Calculated properties

With PBEsol on r²SCAN+rVV10 geometries, we obtain for a (110) superlattice of perovskite SrTiO3 and BaZrO3 (3 and 1 cation planes in turn, stress-free, space group Pmc21, pseudocubic axes a ≤ b) (remark: not checked against measurements) a mean Born effective charge of Sr along a of 2.54 e, a mean Born effective charge of Sr along b of 2.54 e, a mean Born effective charge of Sr along c of 2.60 e, a mean Born effective charge of Ba along a of 2.76 e, a mean Born effective charge of Ba along b of 2.76 e and a mean Born effective charge of Ba along c of 2.77 e. Calculations on a Si atom (bonded to 1 O at 1.65 Å, 1 Br at 2.24 Å and 2 Si at 2.29 to 2.31 Å; bonded to the added Br; 0.8 Å into the Si from the Si/SiO2 interface at the channel's upper face) at a Si dangling bond (backed by two Si and one O) with added Br (charge 0; 0.2 Å into the Si from the Si/SiO2 interface at the channel's upper face) in a stack of HfO2/SiO2 on Si(001) with hybrid DFT (HSE06) (remark: one small model of the interface) yield an intrinsic-atomic-orbital (IAO) charge of Si (ground state) of 0.76 e. With r²SCAN+rVV10//rev-vdW-DF2, we obtain for the CH₃CH₂CHC adsorbate on Rh(211) (remark: the same calculation in rev-vdW-DF2 missed its lab check; the slab's lower magnetic state isn't used) a formation energy (against CH4(g) and H2(g)) of 2.62 eV. With ωB97M-V//ωB97X-D3(BJ), we obtain for gas-phase H⁻ elimination from InH₂(NH₃)⁻ (a complex of weakly interacting fragments) to form InH(NH₃) (remark: not checked against measurements) a dissociation energy at 0 K of 1.93 eV. Calculations on an O atom (bonded to 2 Ga and 1 Zn at 1.85 to 1.93 Å) in amorphous InGaZnO₄ (quenched sample no. 5, free of defects) with HSE06 on r²SCAN geometries (remark: such values missed their lab check; a learned potential made the glass) yield a quadrupole coupling C_Q of ¹⁷O of 5.97 MHz. With transition-state theory on optB88-vdW//r²SCAN+rVV10 (no better than guessing on published processes), we obtain for the initial uptake of tetrakis(ethylmethylamido)hafnium with no inhibitor on OH-terminated amorphous MoO₃ (4.1 groups/nm², a model for natively oxidized Mo) relative to OH-terminated amorphous SiO₂ (4.1 groups/nm²) (precursor partial pressure 10 Pa) (remark: r2SCAN+rVV10 missed its lab check on sticking probabilities; first steps on ideal surfaces, not a film's selectivity; one patch of a glass that a learned potential made; the slab has a lower form; this approach missed its lab check on selectivity; uptake on SiO2 may be too high; uptake on oxidised Mo may be too high) a log10 of the uptake rate on oxidised Mo over that on SiO2 (150 °C) of 0.0, a log10 of the uptake rate on oxidised Mo over that on SiO2 (250 °C) of 0.0 and a log10 of the uptake rate on oxidised Mo over that on SiO2 (350 °C) of 0.0. Calculations on an O atom (bonded to 1 In, 2 Ga and 1 Zn at 1.94 to 2.10 Å) in amorphous multicomponent oxide with In, Ga and Zn cations in a mole ratio of 1:3:2 (quenched sample no. 3, free of defects) with HSE06 on r²SCAN geometries (remark: such values missed their lab check; a learned potential made the glass) yield a quadrupole coupling C_Q of ¹⁷O of -1.92 MHz. Calculations on interstitial O at the Σ5 (210)[001] STGB in L1_2-ordered Al₃Sc (areal solute density 1/1.12 nm⁻²) with DFT (PBEsol) (remark: not checked against measurements) yield a Rice-Wang change in the work of separation per solute atom (negative if embrittling) (solute at its most stable site on either fracture surface) of -0.80 eV. With r²SCAN+rVV10, we obtain for a 4-layer stack of InSe in AbbA BccB AbbA BccB stacking (sites lettered from the bottom, anions in capitals) a spacing between the facing atomic planes of layers 1 and 2 (from the bottom) of 3.125 Å, a spacing between the facing atomic planes of layers 2 and 3 (from the bottom) of 3.120 Å and a spacing between the facing atomic planes of layers 3 and 4 (from the bottom) of 3.126 Å. Calculations on the reaction O-H* + HfCp(OMe)3 → O-Hf(OMe)3* + CpH (HfCp(OMe)3 = (cyclopentadienyl)trimethoxohafnium) on methylated amorphous SiO₂ with 2.8 Si-CH₃/nm² and 1.4 OH/nm² (model of SiOCH) (supercell area of 1.45 nm²) with ωB97M-V//r²SCAN+rVV10 (remark: not checked against measurements; one patch of a glass that a learned potential made; the slab may have a lower form) yield a reaction energy (from the separated reactants to the adsorbed products) of -0.73 eV, a reaction energy (from the separated reactants to the separated products) of -0.35 eV, a reaction energy (from the separated reactants to the separated products, with the surface annealed) of -0.69 eV and a desorption energy of the gaseous product of 0.38 eV. With ωB97M-V//ωB97X-D3(BJ), we obtain for the gas-phase dissociation Ta(NtBu)Br3⁻ → TaBr3 + NtBu⁻ (remark: not checked against measurements; a ground state's spin is unsure) a dissociation energy at 0 K of 7.47 eV. With HSE06 on r²SCAN geometries, we obtain for an In atom (bonded to 5 O; 2.61 Å from the defect) at an O vacancy holding two H (charge +2; as one H on metal and a hydroxyl; the missing O was bonded to 3 In and 1 Ga; nearest metals In at 2.2 Å, In at 2.2 Å, In at 2.3 Å, Ga at 2.4 Å and In at 3.1 Å) in amorphous In-Ga-Zn oxide (In:Ga:Zn = 4:1:1) (remark: such values missed their lab check, which had only other elements; a learned potential made the glass) a quadrupole coupling C_Q of ¹¹⁵In of 69 MHz. With DFT (PBEsol), we obtain for cubic copper (#225) (remark: not checked against measurements) an electron-phonon coupling constant λ of 0.119, a transport electron-phonon coupling constant λ_tr of 0.123 and a logarithmic average phonon energy ω_log of 19.0 meV. As measured, it has an electron–phonon coupling constant of 0.08 (femtosecond pump-probe reflectivity). Calculations on the reaction Hf* + 4 Cl* + TMEDA(g) → Hf vacancy + HfCl4(TMEDA)(g) (TMEDA = tetramethylethylenediamine) at a top Hf atom (originally bonded to 4 O and 3 Cl) on chlorinated monoclinic HfO2(-111), with 9.2 Cl per nm² (1.31 nm² cell) with ωB97M-V//r²SCAN+rVV10 (remark: not checked against measurements; includes the strain of a crowded layer; may include a rearrangement of the surface) yield an overall reaction energy per atom removed of -0.26 eV. With harmonic transition-state theory on r²SCAN+rVV10//rev-vdW-DF2, we obtain for the reaction Ti(N(CH3)2)* → Ti* + N(CH3)2* on Si/Ti-terminated C54-TiSi2(131) (axes a < b < c) (remark: the same calculation in rev-vdW-DF2 missed its lab check on barriers) a log10 of the forward rate constant in s⁻¹ (200 °C) of -0.8, a log10 of the forward rate constant in s⁻¹ (300 °C) of 1.6, a log10 of the forward rate constant in s⁻¹ (400 °C) of 3.2 and a log10 of the backward rate constant in s⁻¹ (300 °C, per site at unit coverages) of 7.1. With transition-state theory with Eckart tunneling on r²SCAN-D4//ωB97X-D3(BJ), we obtain for gas-phase HCl activation by Ir(CH₂CHCH₂)(CO)₂ through oxidative addition to yield IrH(CH₂CHCH₂)Cl(CO)₂ (remark: the same calculation in ωB97M-V missed its lab check on rates; may be far slower at low pressure) a log10 of the rate constant in cm³ molecule⁻¹ s⁻¹ (100 °C, high-pressure limit) of -16.4, a log10 of the rate constant in cm³ molecule⁻¹ s⁻¹ (200 °C, high-pressure limit) of -15.8, a log10 of the rate constant in cm³ molecule⁻¹ s⁻¹ (300 °C, high-pressure limit) of -15.3 and a log10 of the rate constant in cm³ molecule⁻¹ s⁻¹ (400 °C, high-pressure limit) of -14.9. Calculations on the CFI₂ + Cl⁻ channel of DEA to gaseous CFClI₂ with r²SCAN-D4//ωB97X-D3(BJ) (remark: not checked against measurements) yield a thermochemical threshold energy at 0 K of -0.63 eV. Calculations on an O atom (bonded to 2 In and 1 Zn at 1.91 to 2.12 Å) in amorphous multicomponent oxide with In, Ga and Zn cations in a mole ratio of 3:1:2 (quenched sample no. 3, free of defects) with LAK on r²SCAN geometries (remark: such values missed their lab check; a learned potential made the glass; the sign means little, as η is near 1) yield a quadrupole coupling C_Q of ¹⁷O of -2.84 MHz. With ωB97M-V/SMD//B3LYP-D4 with 12 explicit outer waters and a learned potential's vibrations, we obtain for the aqueous conversion of [Zn(HO2)2(H2O)3] (trigonal bipyramidal, singlet, ligand bound by 2 O, protonated at O ×2) to [Zn(HO2)(H2O2)(OH)(H2O)2] (trigonal bipyramidal, singlet, ligand bound by 1 O and 1 OH, protonated at O ×2 and coordinated O) (balanced by liquid water; ligand, in any protonation state: peroxide) (remark: not checked against measurements; unsure by about 10 kJ/mol) a standard Gibbs energy change at 25 °C of 6.0 kJ/mol. With ωB97M-V//ωB97X-D3(BJ), we obtain for loss of Cl⁻ from gaseous WFCl₂⁻ to give WFCl (remark: not checked against measurements; includes a large, rough spin-orbit shift; a ground state's spin is unsure) a dissociation energy at 0 K of 1.97 eV. With PBEsol on HSE06 geometries, we obtain for substitutional arsenic neighboring substitutional zinc in diamond cubic elemental silicon (charge 0, spin 1/2, about Cs symmetry, nucleus: Si with 4 Si at 2.36 to 2.37 Å, 3.83 Å from the atom with the most spin, mean of 2 alike) a net spin on the atom (in its Voronoi cell) of 0.026 electrons. Calculations on a Zn atom (bonded to 5 O; 3.09 Å from the defect) at an O vacancy holding one H (charge +1; as H on metal; the missing O was bonded to 3 Ga; nearest metals Ga at 1.7 Å, Ga at 2.0 Å, Ga at 2.7 Å, Zn at 3.2 Å and Zn at 3.2 Å) in gallium zinc oxide (amorphous, 1 Ga per 1 Zn) with DFT (r2SCAN) (remark: not checked against measurements; a learned potential made the glass; without the cell's charged background, about 0.2 eV higher per unit of positive charge; with the core hole its sign may differ) yield an initial-state Zn 1s binding-energy shift (relative to its element's mean in the defect-free film) of -0.22 eV and an initial-state Zn 1s binding-energy shift (relative to the same atom without the defect) of 0.05 eV. With ωB97M-V//ωB97X-D3(BJ), we obtain for the gas-phase dissociation SiCl2(py)⁺ → SiCl(py) + Cl⁺ (py: pyridine) (remark: not checked against measurements) a dissociation energy at 0 K of 9.91 eV. With HSE06 on r²SCAN geometries, we obtain for an In atom (bonded to 5 O at 2.03 to 2.21 Å) in amorphous In-Zn oxide (In:Zn = 1:1) (defect-free, quenched sample 2) (remark: such values missed their lab check, which had only other elements; a learned potential made the glass; the sign means little, as η is near 1) a quadrupole coupling C_Q of ¹¹⁵In of 209 MHz.